crystal	system	functional	remark	E_ads of the molecule (negative = bound) [eV]
amorphous SiO2 with 4.1 OH per nm²	tetrakis(dimethylamido)hafnium adsorbed on a full inhibitor layer of CF3COOH (bound by CF3COOH + OH* → C2O2F3* + H2O; 3.4 per nm²), 1.45 nm² cell	ωB97M-V//r2SCAN+rVV10	not checked against measurements; one patch of a glass that a learned potential made; the slab has a lower form	-0.68
amorphous Si3N4 with 4.3 F and 4.3 NH per nm²	butanethiol adsorbed, 1.16 nm² cell	HSE06-D3(BJ)//r2SCAN+rVV10	not checked against measurements; one patch of a glass that a learned potential made; the slab has a lower form	-0.80
clean ruthenium (0001) surface	tricarbonyl(trimethylenemethane)ruthenium adsorbed on a full inhibitor layer of acetic acid (bound by AcOH → C2H3O2* + ½ H2; 7.6 per nm²), less one molecule per cell,, 1.57 nm² cell	r2SCAN+rVV10	not checked against measurements; the inhibitors move aside, over an unknown barrier	-0.47
bare W(110)	NH3 adsorbed on a full inhibitor layer of acetic acid (bound by AcOH → C2H3O2* + ½ H2; 7.4 per nm²), 1.48 nm² cell	r2SCAN+rVV10	this method missed its lab check on layers' densities and losses	-0.20